Computed values

According to DFT (LDA), rock-salt gallium(III) nitride (No. 225) (remark: doubtful: it includes the strain energy of another functional's geometry) has an E − E$_{WZ}$ of 442.7 meV per atom.

According to RPA@r²SCAN, NiAs-type beryllium sulphide has an E − E$_{WZ}$ of 568.5 meV per atom.